r2SCAN run on monoclinic NiMn₅N₅ in C2/m finished: net moment = 0.28 μB per atom
rev-vdW-DF2 run on monoclinic bismuth monoselenide (BiSe) in C2/m finished: net moment = 0.00 μB per atom
r2SCAN run on hexagonal ZrNbN₂ in P6₃/mmc finished: net moment = 0.00 μB per atom
HSE06 run on orthorhombic InGa₂N₃ in Cmc2₁ finished: net moment = 0.00 μB per atom
r2SCANh run on NaBiTi2O2F8 in P1 finished: net moment = 0.00 μB per atom
r2SCAN+rVV10 run on orthorhombic yttrium oxyiodide (YOI) in Imm2 finished: net moment = 0.00 μB per atom
r2SCAN+rVV10 run on NdAsSe in Pnma (remark: 4f moments left out) finished: net moment = 0.00 μB per atom
r2SCAN+rVV10 run on tetragonal Hg₂CdZnS₄ in I4̄ finished: net moment = 0.00 μB per atom
r2SCAN run on RbGeF3 in R3m finished: net moment = 0.00 μB per atom
HSE06 run on Zn2AlTaN4 in Pna21 finished: net moment = 0.00 μB per atom
r2SCAN run on orthorhombic Pd₆Ga₂S₉ in F222 finished: net moment = 0.00 μB per atom
r2SCAN+rVV10 run on cubic Nd₇Th in Fm3̄m (remark: 4f moments left out) finished: net moment = 0.00 μB per atom
r2SCAN run on tetragonal Ca₃Pr₅Zn₄ in P4/mmm (remark: 4f moments left out) finished: net moment = 0.00 μB per atom
r2SCAN run on cubic ReBe₃ in Pm3̄m finished: net moment = 0.00 μB per atom
r2SCAN run on GaSn9 in I-4 finished: net moment = 0.00 μB per atom
PBEsol run on rhombohedral Y₂Rh₃Cu in R3̄m finished: net moment = 0.00 μB per atom
r2SCAN run on cubic Zr₄Nb₃Pb in Im3̄m finished: net moment = 0.41 μB per atom
r2SCAN run on monoclinic Cd₂ZnInGaAs₂Se₂S in Cm finished: net moment = 0.00 μB per atom
r2SCAN run on rhombohedral Pb₂Sn₂Sb₂Te in R3̄m finished: net moment = 0.00 μB per atom
HSE06 run on triclinic KCa₂CuV₂O₈ in P1̄ finished: net moment = 0.00 μB per atom
r2SCAN run on rhombohedral Sr₂Bi₂ZnTi₃O₁₂ in R3 finished: net moment = 0.00 μB per atom
r2SCAN run on tetragonal Mo₂As in P4/nmm finished: net moment = 0.00 μB per atom
r2SCAN run on hexagonal ScTi₂B₆ in P6/mmm finished: net moment = 0.00 μB per atom
r2SCAN+rVV10 run on cubic MgNiSn in F4̄3m finished: net moment = 0.00 μB per atom
r2SCANh run on HgAl2BiSbTe in Cm finished: net moment = 0.00 μB per atom
r2SCAN+U run on Y2Cr2O7 in I41/a finished: net moment = 0.36 μB per atom
r2SCAN run on tetragonal MoZnAl₂ in I4/mmm finished: net moment = 0.00 μB per atom
r2SCAN run on ReTcB4 in Pmma finished: net moment = 0.00 μB per atom
r2SCAN run on monoclinic Ge₃Te₅S in Cc finished: net moment = 0.00 μB per atom
r2SCAN run on hexagonal Y₂CF₂ in P6₃mc finished: net moment = 0.00 μB per atom
r2SCAN+rVV10 run on hexagonal KNbS₂ in P6̄m2 finished: net moment = 0.00 μB per atom
r2SCAN run on monoclinic Na₂In₂Bi₂Sb₅As in P2₁/m finished: net moment = 0.00 μB per atom